Computed values

VSnSe4 (P3m1, No. 156), biaxially strained by -3% in the (0001) plane by DFT-LDA -> net magnetic moment 0.2 μB per atom